Simulation summary

Ag2Au3Sn2 (C2/m); r²SCAN; per-atom electron population of the occupied Sn(5p) states 2.8; tin 5p band centre (filled states only, Fermi level at zero) -3.54 eV
Pd6GeSb (P4/mmm); r²SCAN; per-atom electron population of the occupied Pd(4d) states 9.3; palladium 4d band centre (filled states only, Fermi level at zero) -3.22 eV; per-atom electron population of the occupied Ge(4s) states 1.5; germanium 4s band centre (filled states only, Fermi level at zero) -8.96 eV; per-atom electron population of the occupied Ge(4p) states 2.5; germanium 4p band centre (filled states only, Fermi level at zero) -4.74 eV
La6Ir2Pt (P-31m); r²SCAN; per-atom electron population of the occupied La(5d) states 2.0; lanthanum 5d band centre (filled states only, Fermi level at zero) -2.13 eV; per-atom electron population of the occupied La(4f) states 0.2; lanthanum 4f band centre (filled states only, Fermi level at zero) -2.38 eV; per-atom electron population of the occupied Ir(5d) states 8.0; iridium 5d band centre (filled states only, Fermi level at zero) -2.96 eV
Y3RuBi (P21/m); r2SCAN+rVV10; per-atom electron population of the occupied Bi(6p) states 3.9; bismuth 6p band centre (filled states only, Fermi level at zero) -2.76 eV
Rb2HPO4 (P21); r²SCAN; per-atom electron population of the occupied Rb(4p) states 6.0; DOS-weighted average of E − E_VBM over occupied Rb 4p states -8.96 eV; per-atom electron population of the occupied H(1s) states 0.4; DOS-weighted average of E − E_VBM over occupied H 1s states -7.58 eV; per-atom electron population of the occupied P(3p) states 1.1; DOS-weighted average of E − E_VBM over occupied P 3p states -4.49 eV
CeYAc2O6 (P21/c); r2SCAN+U; per-atom electron population of the occupied Ce(5d) states 1.2; DOS-weighted average of E − E_VBM over occupied Ce 5d states -4.96 eV; per-atom electron population of the occupied Ce(4f) states 1.2; DOS-weighted average of E − E_VBM over occupied Ce 4f states -0.49 eV; per-atom electron population of the occupied Y(4d) states 1.2; DOS-weighted average of E − E_VBM over occupied Y 4d states -4.90 eV
MgBe2F6 (C2/c); r²SCAN; per-atom electron population of the occupied F(2p) states 5.7; DOS-weighted average of E − E_VBM over occupied F 2p states -1.72 eV
Ca3Cu3Ag (C2/m); r²SCAN; per-atom electron population of the occupied Cu(3d) states 9.9; copper 3d band centre (filled states only, Fermi level at zero) -2.93 eV; per-atom electron population of the occupied Ag(4d) states 9.9; silver 4d band centre (filled states only, Fermi level at zero) -5.31 eV
monoclinic tricadmium tellurate; r²SCAN; per-atom electron population of the occupied O(2p) states 5.2; DOS-weighted average of E − E_VBM over occupied O 2p states -2.29 eV
Ba2FeInO5 (Cmc21); r2SCAN+U; per-atom electron population of the occupied In(5p) states 0.8; DOS-weighted average of E − E_VBM over occupied In 5p states -2.51 eV; per-atom electron population of the occupied O(2p) states 5.2; DOS-weighted average of E − E_VBM over occupied O 2p states -1.56 eV
LuBiO4 (P2/c); r²SCAN; per-atom electron population of the occupied Bi(6p) states 1.1; DOS-weighted average of E − E_VBM over occupied Bi 6p states -3.91 eV; per-atom electron population of the occupied O(2p) states 4.9; DOS-weighted average of E − E_VBM over occupied O 2p states -2.06 eV
C4H6CdClN2O4P (P-1); r2SCAN+rVV10; per-atom electron population of the occupied Cl(3p) states 5.7; DOS-weighted average of E − E_VBM over occupied Cl 3p states -1.06 eV
BaUBr6 (Cc); r2SCAN+rVV10; per-atom electron population of the occupied Ba(5p) states 6.0; DOS-weighted average of E − E_VBM over occupied Ba 5p states -12.62 eV; per-atom electron population of the occupied U(6d) states 2.2; per-atom electron population of the occupied U(5f) states 2.8; DOS-weighted average of E − E_VBM over occupied U 5f states -0.72 eV; per-atom electron population of the occupied Br(4p) states 5.4
KRh2SbP (I4mm); r²SCAN; per-atom electron population of the occupied K(3p) states 6.0; potassium 3p band centre (filled states only, Fermi level at zero) -15.39 eV; per-atom electron population of the occupied Rh(4d) states 8.3; rhodium 4d band centre (filled states only, Fermi level at zero) -3.54 eV; per-atom electron population of the occupied Sb(5s) states 1.7; antimony 5s band centre (filled states only, Fermi level at zero) -10.13 eV
GaSeBr7 (Pc); r2SCAN+rVV10; per-atom electron population of the occupied Ga(4s) states 1.0; DOS-weighted average of E − E_VBM over occupied Ga 4s states -7.00 eV; per-atom electron population of the occupied Ga(4p) states 1.6; per-atom electron population of the occupied Se(4p) states 3.3; per-atom electron population of the occupied Br(4p) states 5.2; DOS-weighted average of E − E_VBM over occupied Br 4p states -1.40 eV
CuAl7 (Fm-3m); r²SCAN; per-atom electron population of the occupied Cu(3d) states 9.7; copper 3d band centre (filled states only, Fermi level at zero) -3.70 eV; per-atom electron population of the occupied Al(3p) states 2.1; aluminum 3p band centre (filled states only, Fermi level at zero) -4.51 eV